DFT results

With r2SCAN meta-GGA, we obtain for a Ga dangling bond (backed by three N) with Si in place of the Ga near the interface of Al2O3 on Al0.25Ga0.75N(0001) (Al2O3/Al0.25Ga0.75N interface 1, gallium-polar (0001) orientation of the Al0.25Ga0.75N, 0.8 Å into the Al0.25Ga0.75N) (remark: one site in one model; the defect moves or rebonds away from this site; its depth differs with its charge; not checked against measurements) a passivation reaction energy (negative if exothermic) exchanging atoms with Si and α-Ga (Fermi level at mid-gap of Al0.25Ga0.75N) of -0.14 eV.